| Formula | Symmetry | Method | Remark | Mixing enthalpy with respect to Cm In4AlAs3Sb2 and Cm In4AlN3Sb2 [meV/atom] |
|---|---|---|---|---|
| In4AlAsN2Sb2 | Cm | GAM | doubtful: it includes the strain energy of another functional's geometry | 89.44 |